Calculated properties

Formula	Symmetry	Theory	Magnetic polarization J [T]
monoclinic PuGeF7	#4	r2SCAN meta-GGA	0.45